Computed values

Within DFT-PBEsol, the solute Ru on the (111) surface of Cu in Fm-3m (unreconstructed, with the B step (close-packed, with a triangular microfacet), on the vicinal (332) surface with terraces 11.7 Å wide, one Ru per 7.6 Å of step, with Ru as an adatom on the terrace, in an fcc hollow) (remark: not checked against measurements; on a coarse k-mesh) is found to have an energy above the most favorable adatom position on the terrace of 0.04 eV.